DFT results

Ti₃RhMn₂ in No. 123
functional: MGGAC
average DOS within approximately ±0.4 eV of the Fermi level: 0.544 states/eV per atom
spin polarisation near the Fermi level: -55.47 %
largest on-site spin moment: 0.734 μ_B